r²SCAN predicts that O8 Si1 Sn3 in P2 has an avg. distance from Sn to its 6 NNs of 2.061 Å and an avg. distance from Si to its 6 NNs of 1.826 Å.

rev-vdW-DF2 gives SnGeBi2Sb2Te8 in C2/m an avg. distance from Sn to its 6 NNs of 3.143 Å and an avg. distance from Ge to its 6 NNs of 3.028 Å.

GGA-PBEsol gives HfSnGe4Si2O16 in C2/m an avg. distance from Sn to its 6 NNs of 2.043 Å and an avg. distance from Hf to its 6 NNs of 2.035 Å.

r²SCAN predicts that O8 Si3 Sn1 in P2 has an avg. distance from Sn to its 6 NNs of 2.021 Å and an avg. distance from Si to its 6 NNs of 1.807 Å.

GGA-PBEsol gives Ge1 O8 Si2 Sn1 in Pmmm an avg. distance from Sn to its 6 NNs of 1.989 Å.

r²SCAN predicts that Ge4 O16 Si2 Sn1 Zr1 in Cm has an avg. distance from Sn to its 6 NNs of 2.044 Å and an avg. distance from Zr to its 6 NNs of 2.058 Å.

GGA-PBEsol gives MgSnCdZnO4 in Pmmm an avg. distance from Sn to its 6 NNs of 2.311 Å.

GGA-PBE gives SnGeSi4O12 in C2 an avg. distance from Sn to its 6 NNs of 2.079 Å and an avg. distance from Ge to its 6 NNs of 1.957 Å.